PET-MAD-S 1.6 (machine-learned potential) gives Ga4ScAlN6 (Cm) a volume of 11.7 Å³ per atom.

SevenNet-0 (machine-learned potential) gives Sc3C2F (P-3m1) a lowest optical phonon at the zone centre (negative if imaginary) of -89.36 cm⁻¹.